{"compound": "cubic perovskite KNbO3", "system": "uniaxial strain ε = -1% along [001]", "method": "HSE06", "theoretical band gap [eV]": 2.8}
{"compound": "N3Zr4", "space_group": "No. 12", "method": "HISS", "theoretical band gap [eV]": 0.0}
{"compound": "Ni8RhV2", "space_group": "No. 12", "method": "PBEsol", "theoretical band gap [eV]": 0.0}
{"compound": "Ag2ZnSiSSe3", "space_group": "Cc", "method": "r²SCAN", "theoretical band gap [eV]": 0.8}
{"compound": "fcc Co", "system": "uniaxial strain ε = -1% along [001]", "method": "HISS", "theoretical band gap [eV]": 0.0, "observed": "unstrained Co (A1, Fm-3m): band gap = 0 eV (metallic, no gap)"}
{"compound": "AsFe3", "space_group": "No. 223", "method": "r²SCAN", "theoretical band gap [eV]": 0.0}
{"compound": "Cu5Al4", "space_group": "I4/mmm", "system": "-2% uniaxial strain along [100]", "method": "mBEEF", "theoretical band gap [eV]": 0.0}
{"compound": "BaLaP2Pd2", "space_group": "No. 164", "system": "(0001) biaxial strain, ε∥ = -3.6%, ε⊥ = 0", "method": "PBEsol", "theoretical band gap [eV]": 0.0}
{"compound": "Li2CdTe2", "space_group": "P21/m", "method": "evGW@r2SCAN", "theoretical band gap [eV]": 1.9}
{"compound": "Cs3KRb2O6", "space_group": "Imm2", "method": "RS-DDH", "theoretical band gap [eV]": 4.5}
{"compound": "NaO12SbV4", "space_group": "No. 2", "method": "HSE06", "theoretical band gap [eV]": 2.3}
{"compound": "Pb3Zn4S7", "space_group": "Cm", "method": "GW (G₀W₀@PBEsol)", "theoretical band gap [eV]": 1.8}
{"compound": "CoFePd6", "space_group": "No. 123", "system": "(001) in-plane biaxial strain of -1.5%", "method": "HSE06", "theoretical band gap [eV]": 0.0}
{"compound": "La2Y2O4I3Br", "space_group": "I4mm", "method": "HSE06+D3", "theoretical band gap [eV]": 4.8}
{"compound": "F6NaTa", "space_group": "No. 132", "system": "shear strain of +6.75% between the [001] and [110] directions", "method": "r2SCANh", "theoretical band gap [eV]": 7.9}
{"compound": "HgSnBi2", "space_group": "Pm-3m", "method": "v2-sregTM", "theoretical band gap [eV]": 0.0}
{"compound": "Ir3Fe", "space_group": "P63/mmc", "method": "PBEsol", "remark": "not the ground state", "theoretical band gap [eV]": 0.0}
{"compound": "BiKN2", "space_group": "No. 227", "method": "LDA", "theoretical band gap [eV]": 0.0}
{"compound": "ordered Ag2Se0.5S0.5", "space_group": "No. 166", "method": "HSE06", "theoretical band gap [eV]": 0.0}
{"compound": "BrCsI2Pb", "space_group": "No. 47", "method": "rSCAN", "theoretical band gap [eV]": 2.6}
{"compound": "Hf5S3Zr", "space_group": "No. 146", "method": "rVV10", "theoretical band gap [eV]": 0.0}
{"compound": "AgBr7In2", "space_group": "No. 166", "method": "r²SCAN", "remark": "doubtful: two programs disagree under PBEsol", "theoretical band gap [eV]": 0.0}
{"compound": "Hf3SeTe2", "space_group": "No. 155", "method": "LDA", "theoretical band gap [eV]": 0.0}
{"compound": "Sc6TeO4", "space_group": "C2/m", "method": "HISS", "theoretical band gap [eV]": 0.0}